GW (G₀W₀@PBEsol) predicts that monoclinic Br2InP2V (Pm) has a calculated band gap Eg of 0.3 eV.
HSE06 predicts that a nanosheet of SSeZr (remark: doubtful) has a conduction band minimum below the vacuum level of 4.9 eV.